Computed values

Task: estimate the r²SCAN result for an arsenic atom occupying a tellurium lattice site (site 1 of 2) in trigonal NbSe6Te2W3 in P3m1 (1-in-6 replacement) (remark: doubtful: it includes the strain energy of another functional's geometry).
Answer: ΔE_sub 0.6 eV